{"formula": "Ti6PtSb", "sg": "Pm-3", "xc": "DFT-r2SCAN", "V/N [Å^3/atom]": 17}
{"formula": "(010)-oriented Sr3In2(AsO4)4 surface", "sg": "P21/c", "xc": "DFT-r2SCAN", "surface formation energy [J m-2]": 0.8}
{"formula": "tricobalt carbide (Co3C)", "sg": "Pnma", "xc": "DFT-r2SCAN", "magnetic moment [μ_B/atom]": 1.0}
{"formula": "Cu2MgSnSe4", "sg": "I-42m", "case": "neutral Se vacancy, Se-rich", "xc": "DFT-r2SCAN", "ΔEf [eV]": 2.1}